Calculations on CsRb$_3$Cl$_4$ (Pm$\bar{3}$m, cubic) with DFT (PBEsol) yield a crystal density of 2.996 g/cc, a mean nearest-neighbour (NN) spacing of 3.326 Å, a length of lattice vector a of 6.652 Å, a mean separation ⟨d⟩ between cesium and its 6 closest neighbors of 3.326 Å and a mean separation ⟨d⟩ between rubidium and its 6 closest neighbors of 3.326 Å. Calculations on In$_3$GaP$_2$Sb$_2$ (Fmm2, orthorhombic) with DFT (PBEsol) yield a crystal density of 5.286 g/cc, a mean nearest-neighbour (NN) spacing of 2.534 Å, a length of lattice vector a of 8.556 Å, a b-axis lattice constant of 8.649 Å, a c of 12.22 Å and a mean separation ⟨d⟩ between indium and its 4 closest neighbors of 2.685 Å. With r2SCAN meta-GGA, we obtain for AgSbS$_3$ (C2/m, monoclinic) a crystal density of 4.192 g/cc, a mean nearest-neighbour (NN) spacing of 2.402 Å, a length of lattice vector a of 12.13 Å, a b-axis lattice constant of 6.893 Å, a c of 7.732 Å and a conventional-cell β of 127.0 deg. With r2SCAN meta-GGA, we obtain for Y3ScHfZrO10 (Cm) a crystal density of 5.119 g/cc, a mean nearest-neighbour (NN) spacing of 2.101 Å, a length of lattice vector a of 11.01 Å, a b-axis lattice constant of 4.060 Å, a c of 10.76 Å and a conventional-cell β of 90.71 deg. Calculations on Zn$_4$SeO$_3$ (Amm2, orthorhombic) with DFT (PBE) yield a crystal density of 5.236 g/cc, a mean nearest-neighbour (NN) spacing of 2.052 Å, a length of lattice vector a of 3.487 Å, a b-axis lattice constant of 7.992 Å, a c of 8.841 Å and a mean separation ⟨d⟩ between oxygen and its 4 closest neighbors of 2.057 Å. With rVV10, we obtain for W$_2$CrMoO$_{12}$ (Cm, monoclinic) a crystal density of 5.805 g/cc, a mean nearest-neighbour (NN) spacing of 1.750 Å, a length of lattice vector a of 7.749 Å, a b-axis lattice constant of 7.346 Å, a c of 7.453 Å and a conventional-cell β of 107.4 deg. Calculations on CaPbHf$_2$O$_6$ (I$\bar{4}$2m, tetragonal) with DFT (PBE) yield a crystal density of 8.546 g/cc, a mean nearest-neighbour (NN) spacing of 2.182 Å, a length of lattice vector a of 5.720 Å, a c of 8.315 Å and a mean separation ⟨d⟩ between hafnium and its 6 closest neighbors of 2.086 Å. Calculations on Bi$_5$Sb$_3$Te$_3$Se$_3$ (Cm, monoclinic) with DFT (PBE) yield a crystal density of 7.284 g/cc, a mean nearest-neighbour (NN) spacing of 2.977 Å, a length of lattice vector a of 28.27 Å, a b-axis lattice constant of 4.358 Å, a c of 7.546 Å and a conventional-cell β of 95.49 deg.